compound; symmetry; system; theory; result
Ga₄AlBP₆; P3m1; -; r²SCAN; E_form -0.42 eV/atom
Sr₆SnPbNF; F4̄3m; -; GGA-PBEsol; bulk modulus B_0 40 GPa
MgPd₅; Cmmm; (001) plane strained biaxially by +2.4%; r²SCAN; "cell parameter a 3.953 Å; b lattice parameter 12.15 Å; unit cell dimension c 3.804 Å; ρ 10.11 g cm⁻³; mean nearest-neighbour (NN) spacing 2.743 Å; minimum first-shell coordination distance d_min of Pd 2.743 Å"
VInF₃; Pm3̄m; under biaxial strain of -3% in the (111) plane, other dimensions fixed; r²SCAN; "highest Γ-point phonon frequency of the simulation cell 547.7 1/cm; largest atomic spin magnetic moment 2.368 μ_B; strain-induced change in total energy 15.16 meV/atom; avg. in-plane stress (+ = tension) -5.948 GPa"